formula; system; functional; remark; result
Mg-Zr codoped zincblende Al0.75Sc0.25N with 4.17% and 4.17% of the cations replaced, respectively; σ = 0, single SQS configuration, Al32Sc12Zr2Mg2N48; r²SCAN+rVV10; not checked against measurements; ΔE relative to wurtzite 116.3 meV per formula unit
clean Pt(111); N atom (bonded to 3 H, and to Pt of the surface) of intact adsorbed NH3, at a coverage of 0.94/nm²; PBEsol ΔSCF on r²SCAN+rVV10 geometries; -; BE(N 1s) relative to the Fermi edge with single-line experimental calibration 400.02 eV
monoclinic HfO2(001) hydroxylated to 7.6 bridging OH/nm²; "reaction O-Zr(C5H5)(NMe2)2* + H2O → O-Zr(C5H5)(NMe2)(OH)* + HNMe2 (co-reactant's ligand exchange; following O-H* + ZrCp(NMe2)3 → O-Zr(C5H5)(NMe2)2* + HNMe2; the grafted Zr is bonded to two O and one OH of the surface), computational cell spanning 1.06 nm^2"; r²SCAN+rVV10; -; d(Zr–O) of the new bond in the product 2.00 angstrom
freestanding (001)-oriented Hf0.5Zr0.5O2 thin film 8 cation layers thick, cut from the ferroelectric orthorhombic Pca2_1 phase; polar axis along c, alternating Hf and Zr planes, clean surfaces labeled by the as-cut polarization; PBEsol on r²SCAN+rVV10 geometries; "not checked against measurements; the film left that phase as it relaxed, and what it became depends on the search"; "surface excess energy per unit area relative to the parent crystal, averaged over both sides 1.393 J m⁻²; total energy relative to the bulk m-phase (P21/c) 343.2 meV per cation; electron potential energy in vacuum outside the positive polar surface minus that outside the negative one 0.00 eV"